DFT results

Au2 Ga1 In1 Se2 Te2 in C2, #5; B3LYP; theoretical direct band gap: 0.464 eV
Mn3B7O13Br in F-43c, spins parallel; DFT (LDA); maximum local spin moment: 4.570 μ_B
Al4 Au3 Ge1 La2 in P$\bar{4}$m2, #115; r2SCAN+SOC; DOS within ~0.2 eV of E$_{F}$: 0.358 states/eV per atom
ScZr5Co6 in Immm, no spin; DFT-PBEsol; cell volume per atom: 15.3 Å3/atom
C1 Sn1 in Fm$\bar{3}$m, #225; TM (remark: doubtful: it includes the strain energy of another functional's geometry); formation energy per atom: 1.01 eV atom⁻¹
Ag2 Co2 Ru3 in C2/m, #12; N12; theoretical energy band gap: 0.00 eV
Sc5RuPd4 in P4/mmm; DFT-HSE06; theoretical energy band gap: 0.00 eV
Li1 S1 in P6$_{3}$/mmc, #194; PET-OMat-S (machine-learned potential); cell volume per atom: 16.4 Å3/atom